pharmacolite (CaHAsO4·2H2O) by r²SCAN+rVV10, an upper bound → barrier to reversing the polarisation 77.1 meV per atom